Computed values

methylated a-SiO2 (SiOCH model) with 2.8 Si-CH3 and 1.4 OH per nm², reaction O-H* + SiMe3Cl → O-SiMe3* + HCl (SiMe3Cl = chlorotrimethylsilane), 1.45 nm² cell, gas at 10 Pa by transition-state theory on ωB97M-V//r2SCAN+rVV10 (remark: not checked against measurements; one patch of a glass that a learned potential made; the slab may have a lower form) -> Arrhenius activation energy of desorption of the gaseous product (250 °C) 0.25 eV, log10 of the rate constant of desorption of the gaseous product in s⁻¹ (250 °C) 12.4